Ti2WSi2 (space group P4/mbm) | LDA | computed band gap: 0.0 eV